When a surface Ru atom (bonded to 6 Al and 4 Ru, and to Cl of the adsorbate; 0.2 Å above the adsorbate-free surface's top heavy atom; one of 4 alike) beside intact adsorbed MoCl5 on bare RuAl(110) (coverage 1.00 per nm²) is calculated with RPBE ΔSCF on r2SCAN+rVV10 geometries (remark: its lab check passed, but had no case like this; at best metastable, as a reacted form is lower), the XPS chemical shift of Ru 3d5/2 from the substrate component is 0.30 eV.